Calculated properties

[r²SCAN+D3(BJ)-ATM+SOC] Pt4Pd3In (space group I4/mmm): average volume per atom = 15.4 Å³/atom
[optB88-vdW] InGaSb2 (space group R3m): average volume per atom = 33.7 Å³/atom